Simulation summary

ωB97M(2) with measured sublimation enthalpies and rev-vdW-DF2's formation energy of the solid predicts that the reaction NbCp(CO)4(g) + 2 SiHCl3(g) + 17/6 H2(g) → NbSi2(s) + 5/3 CH3CCH(g) + 4 CO(g) + 6 HCl(g) (remark: the same calculation in ωB97M-V missed its lab check) has a ΔrH(298 K) of 7.17 eV.